| formula | symmetry | case | theory | remark | valence band maximum below the vacuum level [eV] | lab value |
|---|---|---|---|---|---|---|
| (11-20) CaAuAs surface | P6_3mc, #186 | thickness t = 8.8 Å | DFT (r2SCAN) | - | 4.43 | - |
| SnAs | R3m, #160 | freestanding sheet, 3-layer slab | HSEsol+SOC | doubtful | 4.93 | - |
| CsAgCl2 | Cmcm | (001) surface, 11.1 Å film | hybrid DFT (HSE06) | - | 6.44 | - |
| (11-20) CsLaTe2 surface | R-3m, #166 | thickness t = 7.0 Å | DFT (r2SCAN) | - | 4.04 | - |
| (11-20) SrRhO6I surface | P312, #149 | thickness t = 5.2 Å | r2SCAN+rVV10 | - | 5.81 | - |
| (1 0 0) Ga5P2Sb3 surface | Imm2, #44 | thickness t = 6.2 Å | r2SCAN-L | - | 5.04 | - |
| (1 0 1) Ra2TeF2 surface | I4/mmm, #139 | thickness t = 8.5 Å | LAK | - | 2.72 | - |
| (11-20) Sr2AsCl surface | R-3m, #166 | thickness t = 4.5 Å | hybrid DFT (HSE06) | - | 3.89 | - |
| IrInO4 | P21/c | (001) surface, 7.8 Å film | TASK | - | 5.47 | - |
| (1 0 0) MgCd2Se3 surface | C2/m, #12 | thickness t = 11.8 Å | HISS+SOC | - | 5.79 | - |
| (11-20) CdZn2Se3 surface | P3m1, #156 | thickness t = 6.1 Å | PBE0@PBE | - | 6.73 | - |
| (1 0 0) AgZnPO4 surface | I-4, #82 | thickness t = 5.1 Å | hybrid DFT (HSE06) | - | 7.86 | - |
| (1 1 0) Zn2CdS3 surface | Cmc2_1, #36 | thickness t = 11.7 Å | DFT-PBEsol | - | 6.04 | - |
| (1 0 0) Al4PAs2Sb surface | I-42m, #121 | thickness t = 14.4 Å | r2SCAN+rVV10 | - | 5.17 | - |
| Ca2MgWN4 | Pmn21 | (110) surface, 9.5 Å film | optB86b-vdW | - | 3.75 | - |
| (1 0 0) SrCoNiP2 surface | I-4m2, #119 | thickness t = 3.8 Å | HSEsol | doubtful | 5.07 | - |
| Mo3S2Se4 | - | freestanding sheet | BLYP | doubtful | 5.10 | - |
| (11-20) Cd4ZnSSe4 surface | R3m, #160 | thickness t = 6.3 Å | DFT (r2SCAN) | - | 5.93 | - |
| orthorhombic SiP2 | Pnma, #62 | freestanding sheet, 3-layer slab | HISS | - | 6.33 | - |
| (1 0 0) Ruddlesden-Popper Sr2TiO4 surface | - | thickness t = 7.7 Å | MS-B86bl | - | 3.72 | - |
| (0 1 0) CdZn3S2Se2 surface | Cm, #8 | thickness t = 9.9 Å | DFT-PBEsol | - | 5.82 | - |
| lisiguangite (CuPtBiS3) | - | (0 0 1) surface plane, thickness t = 12.5 Å | DFT (r2SCAN) | - | 5.14 | - |
| (11-20) ZnSe surface | R3m, #160 | thickness t = 10.0 Å | DFT (r2SCAN) | - | 6.01 | ZnSe (F-43m): ionisation energy = 6.7 eV (sum of band gap and electron affinity) |
| (1 0 0) AcZn2VN4 surface | I-42m, #121 | thickness t = 5.3 Å | BEEF-vdW | - | 4.85 | - |
| (0 0 1) CaMgS2 surface | Cmcm, #63 | thickness t = 16.4 Å | rSCAN | - | 5.41 | - |
| InAl3Sb4 | R3m | (11-20) surface, 11.1 Å film | DFT (r2SCAN) | - | 5.00 | - |
| InGaP2 | P3m1 | (11-20) surface, 8.0 Å film | r2SCAN+D4 | - | 5.65 | - |
| (0 1 0) InAlS2 surface | Ima2, #46 | thickness t = 13.5 Å | DFT (r2SCAN) | - | 5.14 | - |
| TiSnS3Se | - | freestanding sheet | GAM | doubtful | 6.06 | - |
| (1 1 0) In2SeS surface | Pmn2_1, #31 | thickness t = 7.6 Å | hybrid DFT (HSE06) | - | 6.02 | - |
| As2Se3 | C2/m, #12 | freestanding sheet, 1-layer slab | rev-vdW-DF2 | - | 5.36 | - |
| WO2Cl2 | - | substitutional S impurity at the Cl site in a sheet, with 12.5% sulfur | hybrid DFT (HSE06) | doubtful | 7.77 | - |